{"formula": "O vacancy with added 2 F near the interface of SiO2 on Si(001) (model 3)", "case": "0.3 Å into the Si from interface 1", "xc": "hybrid DFT (HSE06)", "remark": "one site in one model; this method missed its lab check", "isotropic 29Si hyperfine splitting constant of the atom bearing the most spin density, in the +1 charge state [MHz]": -214.2}